DFT results

At the r2SCAN+rVV10 level, amorphous Si0.95Al0.05O0.79N0.79 (remark: a learned potential made the glass) shows a Cahill-Pohl minimum thermal conductivity at 300 K of 1.4 W/(m K), a Cahill-Pohl minimum thermal conductivity at high temperature of 1.9 W/(m K), a longitudinal speed of sound of 8.38 km/s and a transverse speed of sound of 4.91 km/s.
At the r2SCAN+rVV10 level, melt-quenched amorphous Si0.93La0.07OxNy (N/(N+O) = 0.63) (remark: a learned potential made the glass; this method failed its lab check; its conductivities tend to be low) shows a Allen-Feldman thermal conductivity (600 K) of 1.38 W/(m K).
According to r2SCAN with HSE06's shift, amorphous La42Ta31Ge27 oxide (remark: a learned potential made the glass) has a computed Tauc gap of 5.115 eV and a refractive index at 633 nm of 1.995.
According to r2SCAN, Ni61Pt22B17 glass (remark: a learned potential made the glass) has a density of 12.2 g/cm³.
According to r2SCAN+rVV10, amorphous Al2O3–SiO2–BaO (24.2 mol% Al2O3, 43.5 mol% SiO2, 32.3 mol% BaO) (remark: a learned potential made the glass) has a mean Born charge (Al) of 2.58 e, a mean Born charge (Ba) of 2.62 e, a mean Born charge (O) of -1.78 e and a mean Born charge (Si) of 3.06 e.
According to r2SCAN+rVV10, amorphous Zn66In29Si5 oxide (remark: a learned potential made the glass) has a mean Born charge (In) of 3.17 e, a mean Born charge (O) of -2.06 e, a mean Born charge (Si) of 3.22 e and a mean Born charge (Zn) of 2.10 e.
At the r2SCAN+D3 level, amorphous Se63.9Si16S13.1Ga7 (remark: a learned potential made the glass) shows a formation energy of -0.288 eV/atom.
According to r2SCAN+rVV10, amorphous Hf0.61Si0.24Zr0.15O1.38N0.41 (remark: a learned potential made the glass) has a mean Born charge (Hf) of 4.82 e, a mean Born charge (N) of -2.91 e, a mean Born charge (O) of -2.39 e, a mean Born charge (Si) of 3.44 e and a mean Born charge (Zr) of 4.99 e.